Simulation summary

1. Au₂BInS₄ (space group I4̄): PBEsol lowest optical phonon at the zone centre (negative if imaginary) -31.67 cm⁻¹
2. Al₂AsB₂P₃ (space group P3m1): MACE-MPA-0 (machine-learned potential) lowest optical phonon at the zone centre (negative if imaginary) 58.04 cm⁻¹
3. BrIO₂Sc₂ (space group P4mm): PET-OMat-S+D3(BJ) (machine-learned potential) lowest optical phonon at the zone centre (negative if imaginary) 34.79 cm⁻¹
4. anatase O₂Ti (space group I4₁/amd): PBEsol+U lowest optical phonon at the zone centre (negative if imaginary) 174.2 cm⁻¹, mean electronic relative permittivity 6.092, long-wavelength refractive index (mean over directions) 2.468, birefringence (extraordinary less ordinary index) -0.071 [measured: electronic permittivity 6.25 (anatase, at 600 nm), refractive index 2.5 (anatase, rounded value), size of the birefringence 0.0732 (anatase, at 589 nm, 298 K)]
5. Br₂Cl₂Cs₂Zn (space group I4/mmm), cell parameters taken from Cs₂CdCl₂Br₂: r2SCAN lowest optical phonon at the zone centre (negative if imaginary) -110.0 cm⁻¹, mean electronic relative permittivity 2.835, long-wavelength refractive index (mean over directions) 1.684, birefringence (extraordinary less ordinary index) -0.040
6. AlLu (space group Pm3̄m), under uniaxial strain of +1.6% in the [001] direction: HSE06 lowest optical phonon at the zone centre (negative if imaginary) 229.8 cm⁻¹
7. AlGaP₂ (space group R3̄m): r2SCAN lowest optical phonon at the zone centre (negative if imaginary) 68.14 cm⁻¹
8. SrPtAs2 (space group P2/m): PBEsol lowest optical phonon at the zone centre (negative if imaginary) 86.45 cm⁻¹
9. GeSi₂Sn₃ (space group Imm2): PBE0-1/3 lowest optical phonon at the zone centre (negative if imaginary) 69.97 cm⁻¹
10. MgS₅Zn₄ (space group I4̄): PBEsol lowest optical phonon at the zone centre (negative if imaginary) 93.25 cm⁻¹, mean electronic relative permittivity 5.639, long-wavelength refractive index (mean over directions) 2.375, birefringence (extraordinary less ordinary index) -0.002
11. CInZr₂ (space group R3m): PET-OMAD-S (machine-learned potential) lowest optical phonon at the zone centre (negative if imaginary) 77.09 cm⁻¹
12. ScSbF6 (space group C2/m), on the lattice of InSbF6: r2SCAN lowest optical phonon at the zone centre (negative if imaginary) 23.95 cm⁻¹, mean electronic relative permittivity 2.506, long-wavelength refractive index (mean over directions) 1.583